Computed values

At the DFT (r2SCAN) level, an In atom (bonded to 5 O; 3.73 Å from the defect) at interstitial H (charge -1; as H on metal; nearest metals Zn at 1.7 Å, Zn at 1.7 Å, Ga at 3.3 Å, Zn at 3.5 Å and In at 3.7 Å) in low-density a-InGaZnO4 model with ρ = 5.53 g·cm⁻³ (remark: not checked against measurements; a learned potential made the glass; usually not the lowest form at this charge; without the cell's charged background, about 0.2 eV higher per unit of positive charge; with the core hole its sign may differ) shows an initial-state In 1s core-level shift (CLS) from the mean In binding energy in the defect-free film of -0.15 eV and an initial-state indium 1s core-electron binding energy minus that of the same atom without the defect of -0.01 eV.